Simulation summary

tetragonal bismuth oxytelluride (Bi₂O₂Te) in I4/mmm, Pb-for-Bi substitution, 1 in every 10 substituted / DFT-LDA / calculated gap between filled and empty levels: 0.000 eV
orthorhombic HfCoP in Pnma, neutral vacant P site, 24 atoms per supercell / SOGGA / calculated gap between filled and empty levels: 0.000 eV